First-principles data

Formula & Space group & Theory & Result \\
\hline
Rh5TiHf2 & Pbam, No. 55 & r²SCAN & 5d orbital population per Hf atom (occupied states) 2.9; Hf 5d-band center vs. EF (occupied states) -3.14 eV; 3d orbital population per Ti atom (occupied states) 2.6; Ti 3d-band center vs. EF (occupied states) -2.74 eV; 4d orbital population per Rh atom (occupied states) 8.3; Rh 4d-band center vs. EF (occupied states) -2.84 eV \\
OsCoPbO6 & P312, No. 149 & r²SCAN+U & mean atoms-in-molecules (AIM) basin volume for Pb 20.3 Å³; mean atoms-in-molecules (AIM) basin volume for Co 7.1 Å³; mean atoms-in-molecules (AIM) basin volume for Os 9.8 Å³; mean atoms-in-molecules (AIM) basin volume for O 12.9 Å³ \\
Pt2IrLa4 & C2/m, No. 12 & r²SCAN & V/N 29.9 A^3/atom \\
VCr2MnTe6 & R3, No. 146 & r²SCAN+rVV10 & ρ_calc 6.38 g/cm^3 \\